DFT results

a-InGaZnO4 (cooling rate 270 K/ps), O atom (bonded to 2 In and 1 Ga; 3.46 Å from the defect) at an O vacancy holding one H (charge -1; as H on metal; the missing O was bonded to 1 In and 3 Zn; nearest metals In at 1.6 Å, In at 1.8 Å, Zn at 2.0 Å, Zn at 3.6 Å and In at 3.9 Å)
functional: LAK on r2SCAN geometries
remark: such values missed their lab check; a learned potential made the glass; metals trap two of the electrons, and in HSE06 such forms are almost never as stable as charge +1; includes a lasting rearrangement of the glass
electric quadrupole coupling constant C_Q of the O-17 nucleus: 4.27 MHz